formula & symmetry & case & theory & remark & result \\
\hline
AlNi & No. 221 & substrate-free layer, 1.29 nm thick, parallel to the (100) plane, thickness 9 atomic layers, two Al-terminated surfaces, plus an ordered top-side H adlayer, areal density 6.1 at./nm² & RPBE on rescaled r²SCAN geometries & - & density of states at the Fermi level (per atom of the conductor) 0.586 states/(eV atom) \\
MoO(C2H4)Cl3(ads) on Mo(110) & - & - & rev-vdW-DF2 & some starts fell apart, so it may be short-lived & shortest bond from adsorbate Mo to surface Mo 2.60 Å; shortest bond from adsorbate Cl to surface Mo 2.58 Å; shortest bond from adsorbate O to surface Mo 2.09 Å; longest Mo-C bond length within the adsorbate 2.35 Å; C-C bond length within the adsorbate 1.39 Å; longest Mo-Cl bond length within the adsorbate 2.67 Å \\
fourth transition state in the aqueous cleavage of the Si-Si bond of SiH2(OH)-SiF3 (a cluster model of silicon) by HF2⁻ & - & 3 further explicit waters, etchant at 1 mol/L, associative path; at this point: H transfer & ωB97M-V/SMD//B3LYP-D4 & - & intrinsic atomic orbital charge on the central Si 1.45 e; intrinsic atomic orbital charge on the leaving Si 1.30 e \\
reaction Ru(EtCp)2* → Ru(EtCp)* + (EtCp)* on Ru(0001) precovered with 7.5 NH per nm² & - & 1.59 nm² surface supercell & harmonic transition-state theory on r²SCAN+rVV10//rev-vdW-DF2 & the same calculation in rev-vdW-DF2 missed its lab check on clean surfaces' barriers; a lower path, on which other bonds change too, may exist; the path may rise further; only an estimate, as no saddle converged; may be too fast, as any rise to the separated fragments isn't counted & log10 of the forward rate constant in s⁻¹ (200 °C) -7.6; log10 of the forward rate constant in s⁻¹ (300 °C) -3.8; log10 of the forward rate constant in s⁻¹ (400 °C) -1.2; log10 of the reaction probability per collision from the gas (300 °C, if the layer doesn't block it) -10.7 \\